{"formula": "CuAu-ordered copper indium disulfide", "xc": "r2SCAN meta-GGA", "Frohlich coupling (hole)": 0.52, "Frohlich coupling (electron)": 0.17}
{"formula": "shandite Co3InSnS2", "xc": "r2SCAN meta-GGA", "Frohlich coupling (hole)": 0.37, "Frohlich coupling (electron)": 0.61}
{"formula": "CaTaO2N", "sg": "Pmc21", "xc": "r2SCAN meta-GGA", "Frohlich coupling (hole)": 3.0, "Frohlich coupling (electron)": 1.8}
{"formula": "zinc-blende aluminium nitride", "xc": "r2SCAN meta-GGA", "Frohlich coupling (hole)": 1.8, "Frohlich coupling (electron)": 0.75}
{"formula": "Mg2InNbO6", "sg": "#146", "xc": "r2SCAN meta-GGA", "Frohlich coupling (hole)": 3.8, "Frohlich coupling (electron)": 2.8}
{"formula": "Hf3GeO8", "sg": "#121", "xc": "r2SCAN meta-GGA", "Frohlich coupling (hole)": 3.8, "Frohlich coupling (electron)": 3.1}
{"formula": "BaCuScTe3", "sg": "#63", "xc": "r2SCAN meta-GGA", "Frohlich coupling (hole)": 0.79, "Frohlich coupling (electron)": 1.0}
{"formula": "trimagnesium dinitride", "sg": "#206", "xc": "r2SCAN meta-GGA", "Frohlich coupling (hole)": 4.4, "Frohlich coupling (electron)": 0.62}
{"formula": "Cs3MgH5", "sg": "I4/mcm", "xc": "r2SCAN meta-GGA", "Frohlich coupling (hole)": 3.4, "Frohlich coupling (electron)": 3.7}
{"formula": "barium diselenide", "sg": "#15", "xc": "r2SCAN meta-GGA", "Frohlich coupling (hole)": 2.8, "Frohlich coupling (electron)": 1.2}
{"formula": "Cu2AlBSe4", "sg": "#82", "xc": "r2SCAN meta-GGA", "Frohlich coupling (hole)": 0.35, "Frohlich coupling (electron)": 0.16}
{"formula": "Na2BeGeCl6", "sg": "#146", "xc": "r2SCAN meta-GGA", "Frohlich coupling (hole)": 12, "Frohlich coupling (electron)": 5.8}
{"formula": "kesterite Ag2ZnSnTe4", "xc": "r2SCAN meta-GGA", "Frohlich coupling (hole)": 0.18, "Frohlich coupling (electron)": 0.092}
{"formula": "ordered Mg0.75Hg0.25S", "sg": "#31", "xc": "r2SCAN meta-GGA", "Frohlich coupling (hole)": 2.7, "Frohlich coupling (electron)": 1.1}
{"formula": "Ca3MoO6", "sg": "#148", "xc": "r2SCAN meta-GGA", "Frohlich coupling (hole)": 6.6, "Frohlich coupling (electron)": 3.7}
{"formula": "CuBe2GaSe4", "sg": "I-42m", "xc": "r2SCAN meta-GGA", "Frohlich coupling (hole)": 0.51, "Frohlich coupling (electron)": 0.42}
{"formula": "InAlO3", "sg": "#194", "xc": "r2SCAN meta-GGA", "Frohlich coupling (hole)": 3.1, "Frohlich coupling (electron)": 1.2}
{"formula": "MgHf2O5", "sg": "#63", "xc": "r2SCAN meta-GGA", "Frohlich coupling (hole)": 3.5, "Frohlich coupling (electron)": 1.9}
{"formula": "B-Nb2O5", "sg": "C2/c", "xc": "r2SCAN meta-GGA", "Frohlich coupling (hole)": 3.7, "Frohlich coupling (electron)": 2.3}
{"formula": "hexagonal dysprosium(III) oxide", "xc": "r2SCAN meta-GGA", "Frohlich coupling (hole)": 2.8, "Frohlich coupling (electron)": 2.4}
{"formula": "Mg2GeO4", "sg": "Fd-3m", "xc": "r2SCAN meta-GGA", "Frohlich coupling (hole)": 3.8, "Frohlich coupling (electron)": 1.4}
{"formula": "forsterite (dimagnesium silicate)", "sg": "#62", "xc": "r2SCAN meta-GGA", "Frohlich coupling (hole)": 4.4, "Frohlich coupling (electron)": 1.9}
{"formula": "cubic aluminium phosphide", "xc": "r2SCAN meta-GGA", "Frohlich coupling (hole)": 0.40, "Frohlich coupling (electron)": 0.27}
{"formula": "Cu2BeSnTe4", "sg": "#82", "xc": "r2SCAN meta-GGA", "Frohlich coupling (hole)": 0.11, "Frohlich coupling (electron)": 0.087}
{"formula": "chalcopyrite MgSnSb2", "xc": "r2SCAN meta-GGA", "Frohlich coupling (hole)": 0.13, "Frohlich coupling (electron)": 0.069}
{"formula": "ordered Sc0.25Al0.75N", "sg": "#8", "xc": "r2SCAN meta-GGA", "Frohlich coupling (hole)": 2.6, "Frohlich coupling (electron)": 0.69}
{"formula": "ordered AlSb0.5As0.5", "sg": "#115", "xc": "r2SCAN meta-GGA", "Frohlich coupling (hole)": 0.18, "Frohlich coupling (electron)": 0.13}
{"formula": "ordered GaAs0.875P0.125", "sg": "#216", "xc": "r2SCAN meta-GGA", "Frohlich coupling (hole)": 0.15, "Frohlich coupling (electron)": 0.064}
{"formula": "Li7NbO6", "sg": "R3", "xc": "r2SCAN meta-GGA", "Frohlich coupling (hole)": 4.4, "Frohlich coupling (electron)": 5.9}
{"formula": "MgHgSi2P4", "sg": "#82", "xc": "r2SCAN meta-GGA", "Frohlich coupling (hole)": 0.35, "Frohlich coupling (electron)": 0.27}
{"formula": "zirconium triselenide", "sg": "#11", "xc": "r2SCAN meta-GGA", "Frohlich coupling (hole)": 0.46, "Frohlich coupling (electron)": 0.54}
{"formula": "BaSi6N8", "sg": "Imm2", "xc": "r2SCAN meta-GGA", "Frohlich coupling (hole)": 3.1, "Frohlich coupling (electron)": 2.4}